Formula	System	Theory	Mean bond length of Zr [Å]
Ga-doped tetragonal (P42/nmc) ZrO2 with Ga on 6.25% of cation sites and compensating vacancies on 1.56% of O sites	epitaxially strained to the (111) plane of the polar phase at -1% biaxial strain, in its own lowest-energy orientation, single Zr30Ga2O63 SQS	r2SCAN+rVV10	2.145